{"compound": "Co3 Ir1 Li4 Te8", "space_group": "R-3m, no. 166", "method": "GGA-PBEsol", "lowest zone-center optical phonon frequency (negative if imaginary) [cm⁻¹]": -95.95}
{"compound": "Hg2 K1 Sb2 Tl1", "space_group": "P-3m1, no. 164", "method": "GGA-PBEsol", "remark": "doubtful: it relaxed to a cell whose proportions differ from the given one's by over 8%", "lowest zone-center optical phonon frequency (negative if imaginary) [cm⁻¹]": -25.93}
{"compound": "Ga2AlP2As", "space_group": "I4/mmm", "method": "GFN1-xTB (tight binding)", "lowest zone-center optical phonon frequency (negative if imaginary) [cm⁻¹]": 59.98}
{"compound": "V4WC4O", "space_group": "R-3m", "method": "GGA-PBEsol", "lowest zone-center optical phonon frequency (negative if imaginary) [cm⁻¹]": 92.04}
{"compound": "YSc2Ga2N5", "space_group": "I4/mmm", "method": "GGA-PBEsol", "lowest zone-center optical phonon frequency (negative if imaginary) [cm⁻¹]": -161.7}
{"compound": "Ag1 Au3 Pb4", "space_group": "R3m, no. 160", "method": "SevenNet-l3i5 (machine-learned potential)", "lowest zone-center optical phonon frequency (negative if imaginary) [cm⁻¹]": -28.44}
{"compound": "L12 TiPd3", "method": "MEAM (force field)", "lowest zone-center optical phonon frequency (negative if imaginary) [cm⁻¹]": 133.0}
{"compound": "Hg1 Na2 S2 Sn1 Te2", "space_group": "Fmm2, no. 42", "method": "PET-MAD-S 1.6 (machine-learned potential)", "lowest zone-center optical phonon frequency (negative if imaginary) [cm⁻¹]": 18.64}
{"compound": "ordered IrNiGe0.5Si0.5", "space_group": "P4mm, no. 99", "method": "HSE", "lowest zone-center optical phonon frequency (negative if imaginary) [cm⁻¹]": 68.61}
{"compound": "Al2 C2 Cr3 Hf1", "space_group": "P3m1, no. 156", "method": "PET-OMat-S (machine-learned potential)", "lowest zone-center optical phonon frequency (negative if imaginary) [cm⁻¹]": 80.27}
{"compound": "Co5 Pd2", "space_group": "C2/m, no. 12", "method": "SevenNet-0 (machine-learned potential)", "lowest zone-center optical phonon frequency (negative if imaginary) [cm⁻¹]": 83.09}
{"compound": "Br6 C2 Ca1 O6 S2", "space_group": "R-3, no. 148", "method": "SevenNet-0+D3(BJ) (machine-learned potential)", "lowest zone-center optical phonon frequency (negative if imaginary) [cm⁻¹]": 18.05}